DFT results

Q: What does r²SCAN give for tetragonal VTi₄C₄ in I4/m, no. 87?
A: The electronic DOS in a window of about ±0.2 eV centered on the Fermi energy is 0.554 states/eV per atom.

Task: estimate the PBEsol result for tetragonal HfZnSb in P4/nmm, no. 129.
Answer: electronic DOS in a window of about ±0.4 eV centered on the Fermi energy 0.376 states/eV per atom and highest zone-center phonon frequency of the computed cell 190.2 cm-1

Q: What does PBEsol give for tetragonal ordered Cs₀.₅K₀.₅NaSe in P4mm, no. 99?
A: The θ_D from the mean sound velocity is 179.0 K.

Q: What does PBEsol give for tetragonal HgAg₂Se₄ in I4₁/a, no. 88?
A: The G_VRH is 6.31 GPa, the polycrystalline Young's modulus (Hill) is 18.08 GPa, the elastic stiffness constant C11 is 60.96 GPa, the elastic stiffness constant C12 is 56.24 GPa, the elastic stiffness constant C13 is 30.41 GPa and the elastic stiffness constant C33 is 56.47 GPa.